DFT results

Calculations on a (110) slab of MgNiSc (space group P4/mmm, No. 123) (6.7 Å slab) with LDA yield a computed VBM–CBM gap of 0.0 eV.
With r²SCAN, we obtain for the (010) surface of CsVSSe2 (space group P-1) (19.7 Å film) a largest on-site spin moment of 1.446 Bohr magnetons.
Calculations on a neutral Sc vacancy (VSc) (site 1 of 3) in Sc<sub>5</sub>Te<sub>8</sub> (space group C2/m, No. 12) (Sc-rich case, periodic cell with 26 atoms) with PBEsol yield a defect formation energy of 4.4 eV.
With r²SCAN, we obtain for a neutral Pd vacancy (VPd) (site 2 of 3) in Ga<sub>3</sub>GePd<sub>4</sub>Y<sub>2</sub> (space group P-4m2, No. 115) (supercell of 30 atoms) a density of states within about 0.4 eV of the Fermi energy of 0.469 states/eV per atom.
Calculations on MoW (space group Fd-3m, No. 227) with TM (remark: doubtful) yield a density of states within about 0.2 eV of the Fermi energy of 0.492 states/eV per atom and a mean magnitude of the group velocity on the Fermi surface of 5.288 10⁵ m/s.
Calculations on substitutional As on the S site (AsS) (site 2 of 3) in Ba<sub>2</sub>S<sub>8</sub>Sn<sub>3</sub> (space group C2/m, No. 12) (1 out of 16) with HSE06 (remark: doubtful: it includes the strain energy of another functional's geometry) yield a substitution energy of 1.9 eV.
With BEEF-vdW, we obtain for Sb<sub>4</sub>Te<sub>3</sub> (space group R-3m, No. 166) a cell volume per atom of 34 Å³/atom.
Calculations on Al<sub>2</sub>CuSe<sub>4</sub> (space group I-42m, No. 121) with PBEsol (remark: without LO-TO splitting) yield a top zone-centre optical mode of 393 cm⁻¹.
Calculations on substitutional Pt on the Mo site (PtMo) in beta-B<sub>2</sub>Mo (1 out of 8) with r²SCAN-L yield a density of states within about 0.4 eV of the Fermi energy of 0.374 states/eV per atom.
Calculations on substitutional Y on the Hf site (YHf) in HfNiP (space group Pnma, No. 62) (1 out of 8) with PBEsol+DMFT yield a max. long-lived d moment (PM state) of 0.044 Bohr magnetons and a maximum instantaneous local moment of a d shell of 0.990 Bohr magnetons.
With HSE06, we obtain for a neutral Al vacancy (5-fold site) in Sr3Al11 (space group Immm) (42-atom cell) a density of states within about 0.4 eV of the Fermi energy of 0.340 states/eV per atom.
Calculations on GePdSiTi<sub>2</sub> (space group Pmc2<sub>1</sub>, No. 26) with r²SCAN yield a ρ of 6.612 g/cm^3, a mean nearest-neighbour distance of 2.473 Å, a unit-cell parameter a of 3.782 Å, a cell length b of 6.347 Å, a cell length c of 6.337 Å and a mean nearest-neighbour (NN) distance of silicon for a coordination number of 9 of 2.574 Å.
Calculations on Ruddlesden-Popper Al<sub>2</sub>Gd<sub>2</sub>O<sub>7</sub>Sr with PBEsol yield a unit-cell parameter a of 3.703 Å and a cell length c of 19.58 Å. Experimentally, Al2Gd2O7Sr (I4/mmm) has a = 3.707, c = 19.8 Å (Sr3Ti2O7 type, powder).
Calculations on Al<sub>8</sub>YZr<sub>3</sub> (space group R3m, No. 160) with PBEsol yield a density of states within about 0.4 eV of the Fermi energy of 0.404 states/eV per atom.
With WC, we obtain for a (110) slab of Al<sub>3</sub>CoCu<sub>2</sub>Hf<sub>2</sub>Zr (space group Amm2, No. 38) (7.5 Å slab) a work function of 3.6 eV.
With PBEsol, we obtain for a (110) film of MgIrZn (about 9 Å thick) a density of states within about 0.2 eV of the Fermi energy of 0.603 states/eV per atom.
Calculations on Nb<sub>2</sub>Ta<sub>3</sub>Te<sub>4</sub> (space group Cm, No. 8) with PBEsol (remark: doubtful: the cell and its end members may not have kept one structure) yield an excess enthalpy over a mechanical mixture of I4/m Nb<sub>5</sub>Te<sub>4</sub> and I4/m Ta<sub>5</sub>Te<sub>4</sub> of 17.26 meV atom⁻¹.
Calculations on substitutional Cd on the Sc site (CdSc) in GaIn<sub>2</sub>N<sub>4</sub>Sc (space group Cm, No. 8) (1 out of 4) with r²SCAN+D3(BJ) yield a computed maximum gap around the Fermi energy of 1.429 eV and a computed energy gap between occupied and unoccupied states of 0.000 eV.
Calculations on a (10-10) slab of As<sub>2</sub>MnSc<sub>6</sub> (space group P-62m, No. 189) (18.7 Å slab) with PET-OMat-S (machine-learned potential) yield a surface formation energy of 0.9 J/m².
With WC, we obtain for AgAu<sub>3</sub>Zn<sub>4</sub> (space group R-3m, No. 166) a density of states within about 0.4 eV of the Fermi energy of 0.236 states/eV per atom.
Calculations on V5Se4 (space group I4/m) with HSEsol yield a density of states within about 0.4 eV of the Fermi energy of 0.426 states/eV per atom.
With PBEsol, we obtain for ClLi (space group P6<sub>3</sub>/mmc, No. 194) an enthalpy of formation of -1.9 eV/atom. In experiments on ClLi (Fm-3m), the formation enthalpy is -97.7 kcal/mol (single crystal, 298 K).
Calculations on Ge<sub>2</sub>O<sub>8</sub>TiZr (space group I-4, No. 82) with PBEsol yield a cell volume per atom of 10 Å³/atom.
With r²SCAN, we obtain for a (100) slab of Ir<sub>5</sub>Ru (space group Cmmm, No. 65) (7.6 Å slab) a mean nearest-neighbour distance of 2.608 Å, a distance between the top and bottom atomic planes of the slab of 5.596 Å and a shortest nearest-neighbor distance of 2.579 Å.
With HSE06@PBE, we obtain for GaInSe<sub>2</sub> (space group P3m1, No. 156) a computed smallest direct gap of 1.145 eV.
Calculations on a (110) slab of Cu<sub>2</sub>InZr (around 9 angstroms thick, outermost copper swapped out for cobalt) with PBEsol (remark: doubtful) yield a net magnetic moment μ of 0.0 μ_B/atom.
With GW (G0W0@r²SCAN), we obtain for Ag<sub>3</sub>Sc<sub>3</sub>Se<sub>5</sub>Te (space group P31m, No. 157) a computed VBM–CBM gap of 1.6 eV.
With BLYP, we obtain for Sb substituting for Al in Co2AlSi2 (space group P-3m1) (1 in 6) (remark: doubtful: it includes the strain energy of another functional's geometry) a substitution energy of 3.1 eV.
With PBEsol, we obtain for a (11-20) slab of Cd<sub>2</sub>STe<sub>4</sub>Zn<sub>3</sub> (space group R3m, No. 160) (6.5 Å slab) a computed VBM–CBM gap of 1.7 eV.
With PBEsol, we obtain for the (110) surface of Ba5Zn4Ga (space group P4/mmm) (5.6 Å film) (remark: doubtful) a density of states within about 0.2 eV of the Fermi energy of 1.064 states/eV per atom.
With HSE06, we obtain for Cd<sub>2</sub>CsKP<sub>2</sub> (space group P-3m1, No. 164) a unit-cell parameter a of 4.422 Å, a cell length c of 10.83 Å, a ρ of 4.155 g/cm^3, a mean nearest-neighbour distance of 2.940 Å and a shortest nearest-neighbor distance of 2.553 Å.
With HSE06, we obtain for BiDyO<sub>8</sub>V<sub>2</sub> (space group I-4m2, No. 119) a largest on-site spin moment of 4.914 Bohr magnetons.